Computed values

Q: What does HISS give for CuGaMgRh [Pmmm] (remark: doubtful: it relaxed to a cell whose proportions differ from the given one's by over 8%)?
A: The density of states within about 0.2 eV of the Fermi energy is 0.289 states/eV per atom and the ⟨v_F⟩ is 9.229 10⁵ m/s.

Q: What does AM05 give for FeTi5 [P4/mmm]?
A: The volume is 15.2 A^3/atom.

Task: estimate the GGA-PBEsol result for AsNiTa [P6_3/mmc].
Answer: B_0 210 GPa

Q: What does HSE give for As2AuIn [P2/m] (remark: doubtful)?
A: The ⟨v_F⟩ is 7.044 10⁵ m/s.

Task: estimate the GGA-PBEsol result for Al2GaP3 [Imm2].
Answer: volume 20.3 A^3/atom

Task: estimate the DD-r2SCANH result for AlB2N2P [I-4m2] (at 20 GPa).
Answer: theoretical VBM–CBM gap 1.95 eV

Task: estimate the r2SCAN+D3(BJ) result for α-OSn.
Answer: min. optical phonon freq. at Γ (imag. as negative) 116.3 cm⁻¹

Q: What does GGA-PBEsol give for ordered Mg0.25Cd0.75Se0.5Te0.5 [Amm2] (remark: doubtful)?
A: The average ε_∞ is 7.570, the average lattice thermal conductivity at 300 K is 3.767 W m-1 K-1, the lattice thermal conductivity (κ_xx + κ_yy + κ_zz)/3 at 300 K with one isotope per element is 3.828 W m-1 K-1 and the orientationally averaged refractive index in the long-wavelength limit is 2.751.